Simulation summary

1. Pd2CoNiGe2 (P-4m2): HSE06 hybrid DFT (remark: doubtful: it includes the strain energy of another functional's geometry) formation energy -0.39 eV/atom